First-principles data

Ba2Pd5Ge4 (Cmce), r2SCAN structure, axes c < a < b; HSE06; vF (Fermi-surface average) 5.00 ×10⁵ m/s
aluminum (Al) (Fm-3m), Ru-H pair (Ru on Al's site and interstitial H), 108-site supercell, pair separation 1.68 Å, 4 common host neighbors, H coordinated by 5 Al; r²SCAN; excess relaxation volume of the pair over the two separated defects combined -0.1 Å^3; max. displacement of a matrix atom 0.05 angstrom; Bader charge on Ru -2.70 e; shortest Ru-Al interatomic distance 2.74 angstrom; off-centre shift of ruthenium relative to its lattice site 0.04 angstrom; Bader charge on H -0.84 e
AlN (wurtzite), Mg content 8.33% and Hf content 8.33% of cation sites, (0001) film, +1% epitaxial strain, one Al₄₀Mg₄Hf₄N₄₈ SQS supercell; r²SCAN (remark: the same calculation in r2SCAN+rVV10 missed its lab check); thickness-mode electromechanical coupling coefficient kt² 13.8 %
Si₂_ad → 2 Si_ad on Mo(110); optB88-vdW//rev-vdW-DF2 (remark: not checked against measurements); reaction energy with each species adsorbed separately 0.02 eV